Compound & Space group & System & Theory & Remark & Result \\
\hline
BaSiF$_{6}$ & R$\bar{3}$m & electrons in the conduction band & HSE06 + SOC & - & maximum power factor divided by relaxation time at 300 K 2.9 ×10¹⁰ W/(m K² s); maximum power factor divided by relaxation time at 600 K 8.1 ×10¹⁰ W/(m K² s); maximum power factor divided by relaxation time at 900 K 14 ×10¹⁰ W/(m K² s) \\
Sr$_{10}$O(PO$_{4}$)$_{6}$ & P3 & - & r2SCAN & signs depend on the cell's orientation & NLO coefficient d33 1.36 pm/V; NLO coefficient d11 -0.87 pm/V; NLO coefficient d22 0.23 pm/V; NLO coefficient d31 -0.03 pm/V \\
Gd2S3-type Y$_{2}$O$_{3}$ & Pnma & T/K = 300 & r2SCAN & - & median group velocity of heat-carrying phonons along the direction of lowest thermal conductivity 1.9 km s⁻¹; κ-weighted median phonon lifetime for transport along the least conductive direction 2.7 ps \\
Mg$_{4}$Ir$_{7}$As$_{6}$ & Im$\bar{3}$m & - & r2SCAN & - & frequency-pressure slope of the highest phonon mode 2.9 cm-1/GPa; mode Grüneisen parameter γ(ω$_{max}$) 1.78; minimum Grüneisen coefficient of vibrational modes with wavenumbers of at least 50 cm-1 1.67; B 173 GPa \\